DFT results

With DFT-LDA, we obtain for InSb2 (space group P6/mmm, hexagonal) a mean atomic volume of 26.7 Å^3/atom. Calculations on C2CrMoNbTa (space group P3m1, trigonal) (superlattice period 1 + 1) with r2SCAN meta-GGA yield a ΔH_f of -0.30 eV atom⁻¹. Calculations on CN2Ti3Zr3 (space group P31m, trigonal) (superlattice period 1 + 1) with MACE-MPA-0 (machine-learned potential) yield a bulk elastic modulus of 140 GPa. With revTPSS, we obtain for IrO4Ru (space group P21/c, monoclinic) (superlattice period 1 + 1) (remark: doubtful: it includes the strain energy of another functional's geometry) a ΔH_f of -0.79 eV atom⁻¹. Calculations on Ge2PoSSn2Te2 (space group Fmm2, orthorhombic) (superlattice period 1 + 1) with HSE06 hybrid DFT (remark: doubtful: it includes the strain energy of another functional's geometry) yield a ΔH_f of -0.13 eV atom⁻¹. Calculations on PbRh10Sn (space group Cmmm, orthorhombic) (superlattice period 1 + 1) with PET-OMat-S (machine-learned potential) yield a bulk elastic modulus of 201 GPa. With DFT (PBEsol), we obtain for CaSb2O4 (space group C2/m) a mean atomic volume of 16.0 Å^3/atom. With DFT (PBEsol), we obtain for InSn (space group P4/mmm, tetragonal) (superlattice period 3 + 3) a density of 7.438 g cm⁻³, a mean NN distance of 3.242 angstrom, a length of lattice vector a of 3.916 angstrom, a lattice parameter c of 10.20 angstrom, an average bond length from Sn to its 10 closest atoms of 3.270 angstrom and an average bond length from In to its 10 closest atoms of 3.289 angstrom. With EAM (force field), we obtain for Co2FeNi2Pt (space group Amm2, orthorhombic) (superlattice period 1 + 1) a bulk elastic modulus of 182 GPa. Calculations on Bi2OYb4 (space group I4/mmm, tetragonal) with r2SCAN meta-GGA yield an average electron effective mass of 0.16 m_e. Calculations on Ag2Al2Cu2MnZn (space group P4/mmm, tetragonal) (superlattice period 2 + 2) with MS0 yield a theoretical E_gap of 0.00 eV. Calculations on RhSi (space group Pnma) with PET-OMat-S (machine-learned potential) yield a ΔH_f of -0.81 eV atom⁻¹. Measurements on RhSi (P213) find a formation enthalpy of -122.17 kJ/mol. With vdW-DF-cx, we obtain for Co2Al2Ge (space group P-3m1) a DOS within ~0.4 eV of E_F of 0.609 states/eV per atom. Calculations on MnPtS4 (space group C2/m, monoclinic) with rev-vdW-DF2 yield a mean atomic volume of 17.7 Å^3/atom. With r2SCAN meta-GGA, we obtain for ZnCdC2N4 (space group R-3m) (1 + 1 superlattice) (remark: doubtful) a hole effective mass (harmonic mean over directions) of 0.708 m_e. With DFT (PBEsol), we obtain for Al2CoFeIr2Mn2 (space group P-4m2, tetragonal) a ΔH_f of -0.40 eV atom⁻¹. Calculations on NbTiWCo (space group P4mm) with PET-OMat-S (machine-learned potential) yield a Hill-averaged shear modulus G_H of 56.94 GPa, a polycrystalline Young's modulus (Hill) of 154.8 GPa, a C11 of 271.4 GPa, a C12 of 159.6 GPa, a C13 of 122.9 GPa and a C33 of 298.2 GPa. Calculations on Ag4Pb2S3Se3 (space group Cm, monoclinic) (superlattice period 1 + 1) with AM05 (remark: doubtful: it includes the strain energy of another functional's geometry) yield a ΔH_f of -0.06 eV atom⁻¹. With PBEsol+D3(BJ), we obtain for Ba2Zn (space group I4/mmm, tetragonal) a DOS within ~0.4 eV of E_F of 1.010 states/eV per atom. Calculations on AgF5K2 (space group P4/mmm, tetragonal) with DFT (PBEsol) yield a DOS within ~0.4 eV of E_F of 0.433 states/eV per atom. Calculations on CoMo2Ni (space group Pmm2, orthorhombic) with TM (remark: doubtful: it includes the strain energy of another functional's geometry) yield a ΔH_f of 0.02 eV atom⁻¹. Calculations on VSn (space group P6/mmm) with DFT (PBEsol) yield a mean atomic volume of 19.3 Å^3/atom. With vdW-DF-cx, we obtain for Bi2GeHf6 (space group P-6, hexagonal) a DOS within ~0.4 eV of E_F of 0.684 states/eV per atom. With DFT (PBEsol), we obtain for F6FeNa2Zn (space group C2/m, monoclinic) (superlattice period 1 + 1) a maximum site-projected spin moment of 3.545 Bohr magnetons. With DFT (PBEsol), we obtain for In2NbO8V (space group C2/m, monoclinic) (superlattice period 2 + 2) an average electron effective mass of 2.71 m_e. Calculations on BaNi3 (space group R-3m, rhombohedral) with DFT (PBEsol) yield a DOS within ~0.4 eV of E_F of 1.177 states/eV per atom. With HSE06 hybrid DFT, we obtain for TaV4Zr (space group F-43m, cubic) (superlattice period 1 + 1) a theoretical E_gap of 0.00 eV. Calculations on FeK2O6Ru (space group Fm-3m, cubic) (superlattice period 1 + 1) with DFT (PBEsol) (remark: doubtful) yield a total magnetic moment per atom of 0.23 μ_B/atom. With DFT (PBEsol), we obtain for Ta3Nb3Te2 (space group R-3) (2 + 2 superlattice) a mean atomic volume of 17.9 Å^3/atom. With HSE12s, we obtain for NbS4Ta (space group P-3m1, trigonal) (superlattice period 2 + 2) a DOS within ~0.4 eV of E_F of 0.433 states/eV per atom. Calculations on In2SSe (space group P4/mmm, tetragonal) (superlattice period 1 + 1) with DFT (PBEsol) yield a ΔH_f of -0.44 eV atom⁻¹. Calculations on PdAl (space group Pnma) with DFT (PBEsol) (remark: doubtful: it relaxed to a cell whose proportions differ from the given one's by over 8%) yield a mean atomic volume of 14.6 Å^3/atom.